Simulation summary

crystal; symmetry; system; functional; remark; result; measured
C1 Ge2 Si2 Sn1; P3m1; -; PET-OMat-S (machine-learned potential); -; energy of formation 0.36 eV/atom; -
Cs2 F12 Li1 Ni3; C2/m; -; r²SCAN; -; largest spin moment on one atom 0.920 μB; -
FePd; P63/mmc; +1.8% shear strain between [1-100] and [0001]; PET-OMat-S (machine-learned potential); -; "energy relative to the unstrained cell 0.941 meV/atom; shear stress 1.189 GPa"; -
F6 K1 Mn2; Imma; -; r²SCAN; -; largest spin moment on one atom 4.470 μB; -
Ag1 Pt1; P-6m2; -; PBEsol; -; volume 15.7 Å³/atom; -
Hf1 Se2 Sn1 Te2; -; free-standing 2D crystal; PBE; doubtful; work function 5.40 eV; -
Co1 F4 Ni1; P2₁/c; -2.25% uniaxial strain along [010]; SevenNet-l3i5 (machine-learned potential); -; volume 11.8 Å³/atom; -
Pd1 V3 Zn8; P4/mmm; -; MACE-MPA-0 (machine-learned potential); not the ground state; "shear modulus (Hill average) 55.87 GPa; Young's modulus (Hill average) 145.4 GPa; elastic constant C11 163.3 GPa; elastic constant C12 104.5 GPa; elastic constant C13 100.7 GPa; elastic constant C33 161.8 GPa"; -
Co1 Fe2 Ni2; R-3m; -0.75% biaxial strain in the (0001) plane; PBEsol; -; "density of states within about 0.2 eV of the Fermi level 1.179 states/eV per atom; spin polarisation near the Fermi level -46.11 %; largest spin moment on one atom 2.337 μB; energy relative to the unstrained cell 2.052 meV/atom; mean in-plane stress, positive in tension -3.356 GPa"; -
CsNbWO6; Imma; -; r²SCANh; -; calculated smallest direct gap 4.091 eV; -
CuPt-ordered GaP₀.₅As₀.₅; -; -; HSE06; -; calculated smallest direct gap 1.607 eV; GaP0.5As0.5 (alloy, F-43m): smallest direct gap 2.04 eV (polycrystal, 1e+17 carriers per cm³, 300 K, electroreflectance)
Ce1 O1 Sb1 Zn1; P4/nmm; -; LDA; -; volume 19.1 Å³/atom; -